According to DD-PBE0 on HSE06 geometries, the magnesium–silicon complex (Mg(Si)–Si(C)) in 4H-silicon carbide [P63mc, #186] (4H polytype, charge +1, spin 1/2, on the hexagonal site of Si and the quasi-cubic site of C, about Cs symmetry, nucleus: C with 3 Si at 1.87 to 1.99 Å and 1 Mg at 2.14 Å, 2.33 Å from the atom with the most spin, mean of 2 alike) (remark: this charge is never the stable one) has an isotropic HFCC for ¹³C of 36.6 MHz, a ¹³C anisotropic hyperfine parameter b (A∥ = a + 2b) of 6.84 MHz and a spin density integrated over the atom's Voronoi cell of 0.071 electrons.
According to DFT-HSE06, substitutional tungsten in cubic diamond (carbon) (charge -1, spin 1/2, about D2d symmetry, nucleus: C with 4 C at 1.50 to 1.56 Å, 2.58 Å from the atom with the most spin, mean of 4 alike) has an isotropic HFCC for ¹³C of 55.7 MHz, a ¹³C anisotropic hyperfine parameter b (A∥ = a + 2b) of 2.29 MHz, a spin density integrated over the atom's Voronoi cell of 0.023 electrons, a s-orbital spin population in the atom's PAW sphere of 0.007 electrons and a p-projected spin magnetization within the atom's PAW sphere of 0.011 electrons.